cubic Sn$_{7}$GaCu$_{8}$Mg$_{8}$ [F$\bar{4}$3m, No. 216]; r²SCAN; least plasma energy over polarisations: 6.18 eV; ratio of the second-greatest to the greatest of the three principal plasma energies: 1; share of sunlight that a flat surface absorbs: 29 %; transmittance of daylight through a film 10 nm thick: 72 %; plasmonic quality −ε1/ε2 at 633 nm: 2.27; reflectance at 633 nm: 73 %
hexagonal RbB$_{4}$N$_{4}$ [P$\bar{6}$m2, No. 187], wavelength: 1550, thickness: 10; r²SCAN; least plasma energy over polarisations: 1.06 eV; ratio of the second-greatest to the greatest of the three principal plasma energies: 1; width of the clear window above the lowest plasmon: 3.56 eV; reflectance at 1550 nm: 65 %; plasmonic quality −ε1/ε2 at 1550 nm: 4.57; lightness L*: 46
rhombohedral Sc$_{3}$O$_{2}$S$_{2}$ [R$\bar{3}$m, No. 166]; r²SCAN; least plasma energy over polarisations: 0.59 eV; ratio of the second-greatest to the greatest of the three principal plasma energies: 1; share of sunlight that a flat surface absorbs: 70 %; plasmonic quality −ε1/ε2 at 1064 nm: 0.00; reflectance at 1064 nm: 52 %; contrast of the reflectance between polarisations at 1064 nm: 35 points
tetragonal Mn$_{2}$YPbTe$_{8}$ [P4mm, No. 99], wavelength: 633, thickness: 10; r2SCAN+rVV10; least plasma energy over polarisations: 0.20 eV; ratio of the second-greatest to the greatest of the three principal plasma energies: 1; width of the clear window above the lowest plasmon: 0.00 eV; reflectance at 633 nm: 39 %; plasmonic quality −ε1/ε2 at 633 nm: 0.00; lightness L*: 59
tetragonal Ti$_{10}$Co$_{2}$N$_{5}$I$_{3}$ [P$\bar{4}$m2, No. 115], wavelength: 555, thickness: 200; GGA-PBEsol; least plasma energy over polarisations: 0.03 eV; ratio of the second-greatest to the greatest of the three principal plasma energies: 0.99; reflectance at 555 nm: 30 %; plasmonic quality −ε1/ε2 at 555 nm: 0.00; lightness L*: 65; redness a*: 15
rhombohedral Hf$_{2}$LuCaN$_{4}$ [R$\bar{3}$m, No. 166]; r²SCAN; least plasma energy over polarisations: 3.65 eV; ratio of the second-greatest to the greatest of the three principal plasma energies: 1; share of sunlight that a flat surface absorbs: 49 %; transmittance of daylight through a film 10 nm thick: 95 %; plasmonic quality −ε1/ε2 at 633 nm: 0.00; reflectance at 633 nm: 11 %
tetragonal ZnCuLi$_{4}$Ge$_{2}$ [P$\bar{4}$m2, No. 115]; r2SCAN+rVV10; least plasma energy over polarisations: 5.37 eV; ratio of the second-greatest to the greatest of the three principal plasma energies: 1; share of sunlight that a flat surface absorbs: 44 %; transmittance of daylight through a film 10 nm thick: 64 %; plasmonic quality −ε1/ε2 at 633 nm: 0.00; reflectance at 633 nm: 13 %
trigonal ZnB4N4 [P-3m1, trigonal]; r2SCAN+rVV10; least plasma energy over polarisations: 0.00 eV; ratio of the second-greatest to the greatest of the three principal plasma energies: 1; share of sunlight that a flat surface absorbs: 67 %; transmittance of daylight through a film 10 nm thick: 78 %; plasmonic quality −ε1/ε2 at 1550 nm: 2.89; reflectance at 1550 nm: 63 %